crystal & symmetry & case & method & remark & m$_{e}$* [m₀] \\
\hline
CdHgZnTe$_{3}$ & Imm2 & - & DFT (PBEsol) & doubtful: the gap is so narrow that the bands may be inverted & 0.03 \\
BaSrHf2O6 & P4/mmm & at 3 GPa & DFT (PBE) & - & 0.48 \\